DFT results

Formula  System  Functional  Remark  Result
amorphous In-Ga-Zn oxide (In:Ga:Zn = 10:1:1)  O atom (bonded to 3 In and 1 Ga; 2.94 Å from the defect) at an O vacancy holding two H (charge +2; as one H on metal and a hydroxyl; the missing O was bonded to 3 In and 1 Ga; nearest metals Ga at 1.8 Å, In at 2.2 Å, In at 2.5 Å, In at 2.8 Å and In at 3.6 Å)  LAK on r²SCAN geometries  such values missed their lab check; a learned potential made the glass; includes a lasting rearrangement of the glass  ¹⁷O quadrupolar coupling constant C_Q -2.62 MHz
diffusion of the pair of substitutional W and a vacancy on Ni sites along the (011) twin boundary in MnP-type NiSi  -  r²SCAN  not checked against measurements  [100] migration barrier 2.42 eV; [01-1] migration barrier 2.42 eV; migration barrier along the easiest direction, referenced to bulk 0.22 eV; migration barrier in the easiest direction minus the bulk's, plus the segregation energy -0.26 eV
a-GaZnO (Ga:Zn = 1:2)  O atom (of a hydroxyl; neighbours Zn at 2.00 Å (which has 4 O), Zn at 2.05 Å (4 O), Zn at 2.34 Å (5 O); H at 0.981 Å; 0.98 Å from the defect) at interstitial H (charge +1; as a hydroxyl; nearest metals Zn at 2.3 Å, Zn at 2.4 Å, Ga at 2.6 Å, Zn at 2.7 Å and Zn at 3.1 Å)  LAK with a full core hole on r²SCAN geometries  such values missed their lab check; a learned potential made the glass; includes a lasting rearrangement of the glass  O K-edge XAS onset shift vs. the same atom in the defect-free structure 1.50 eV; centre-of-gravity shift of the O K-edge absorption spectrum with respect to the same atom in the defect-free cell 0.76 eV
a-GaZnO (Ga:Zn = 5:1)  H atom (neighbours Ga at 1.60 Å (which has 3 O); nearest O at 2.41 and 2.46 Å) at an O vacancy holding one H (charge -1; as H on metal; the missing O was bonded to 3 Ga; nearest metals Ga at 1.5 Å, Ga at 1.5 Å, Ga at 1.8 Å, Ga at 3.3 Å and Ga at 3.5 Å)  LAK on r²SCAN geometries  such values missed their lab check, which had only other elements; a learned potential made the glass; metals trap two of the electrons  NQCC C_Q for ²H 0.076 MHz; quadrupole asymmetry parameter η 0.13